Computed values

formula; system; theory; remark; strain energy [meV per atom]
niggliite (PtSn); +1% uniaxial strain along [11-20]; r2SCAN meta-GGA; doubtful: it includes the strain energy of another functional's geometry; 1.369